{"formula": "Al₁₂NiFe", "sg": "No. 38", "xc": "r2SCAN", "transport spin polarization [%]": 9}